[sX-LDA] Ga4Al2PSb5 (P3m1): calculated HOMO-LUMO gap = 0.086 eV
[r²SCAN-L] Hf2SnSe6, two-dimensional (2D) nanosheet: calculated HOMO-LUMO gap = 0.509 eV